DFT results

## reaction Ru(cymene)(tmm)(g) + 28 H2O(g) → Ru(s) + 14 CO2(g) + 38 H2(g), cymene: p-cymene, tmm: trimethylenemethane
optB88-vdW//rev-vdW-DF2 results
remark: this method missed its lab check, putting depositions too far uphill
electronic reaction energy ΔE_r: 11.89 eV
free energy change of the reaction at 200 °C, 1 bar of each gas: -6.62 eV
free energy change of the reaction at 300 °C, 1 bar of each gas: -9.07 eV
free energy change of the reaction at 400 °C, 1 bar of each gas: -11.63 eV

## reaction 1/2 [RhCl(PF3)2]2(g) + 1/2 Zn(C2H5)2(g) → Rh(s) + 1/2 ZnCl2(g) + 2 PF3(g) + 1/2 C2H4(g) + 1/2 C2H6(g)
rev-vdW-DF2 results
remark: this method missed its lab check, putting depositions too far uphill
electronic reaction energy ΔE_r: 0.32 eV
free energy change of the reaction at 200 °C, 1 bar of each gas: -1.66 eV
free energy change of the reaction at 300 °C, 1 bar of each gas: -2.03 eV
free energy change of the reaction at 400 °C, 1 bar of each gas: -2.39 eV

## reaction Mo((CH3)3CN)2(N(CH3)2)2(g) + 8 H2O(g) → Mo(s) + 2 CH3C(CH2)CH3(g) + 4 CO2(g) + 15 H2(g) + 2 N2(g)
rev-vdW-DF2 results
remark: this method missed its lab check, putting depositions too far uphill
electronic reaction energy ΔE_r: 7.37 eV
free energy change of the reaction at 200 °C, 1 bar of each gas: -3.85 eV
free energy change of the reaction at 300 °C, 1 bar of each gas: -5.56 eV
free energy change of the reaction at 400 °C, 1 bar of each gas: -7.30 eV

## reaction Ir(acac)3(g) + 57/4 O2(g) → Ir(s) + 9 CO2(g) + 6 CO(g) + 21/2 H2O(g), acac: acetylacetonate
rev-vdW-DF2 results
remark: this method missed its lab check, putting depositions too far uphill
electronic reaction energy ΔE_r: -52.04 eV
free energy change of the reaction at 200 °C, 1 bar of each gas: -59.60 eV
free energy change of the reaction at 300 °C, 1 bar of each gas: -61.12 eV
free energy change of the reaction at 400 °C, 1 bar of each gas: -62.63 eV